Cs3Rb2AuSbP in R3m by PBEsol → cell volume per atom 38.2 Å^3/atom
Fe10 Ga5 Sn1 in Immm, No. 71 by r²SCAN (remark: doubtful: it relaxed to a cell whose proportions differ from the given one's by over 8%) → cell volume per atom 13.2 Å^3/atom
Ca2 In1 O6 Sb1 in R3, No. 146 by HSE06 → electron effective mass 0.38 m0
Pb1 S2 Se2 Zn3 in Pmm2, No. 25 by HSE12s → cell volume per atom 24.8 Å^3/atom